Calculated properties

With DFT-r2SCAN, we obtain for Be₇O₈Zn in P-4m2 a modulus of elasticity in shear of 133 GPa and an elastic modulus (E) of 329 GPa.